crystal  case  theory  remark  result
low-density a-InGaZnO$_4$ model with ρ = 5.53 g·cm⁻³  O atom (neighbours Ga at 1.86 Å (which has 4 O), Zn at 1.94 Å (4 O), In at 2.32 Å (6 O), In at 2.40 Å (6 O)), defect-free quenched configuration #4  HSE06 ΔSCF on r²SCAN geometries  not checked against measurements; a learned potential made the glass  core-electron binding energy shift ΔCEBE of O 1s from the O mean in the defect-free film -0.03 eV
low quartz (SiO$_2$)  tin–vacancy defect pair ($\mathrm{Sn_{Si}}$–$\mathrm{V_{O}}$), charge +1, spin 1/2, about C1 symmetry, nucleus: Si with 4 O at 1.58 to 1.81 Å, part of the defect, 4.13 Å from the atom with the most spin  PBEsol on HSE06 geometries  this charge is never the stable one  ∫(ρ↑ − ρ↓) dV over the atom's Voronoi cell 0.002 electrons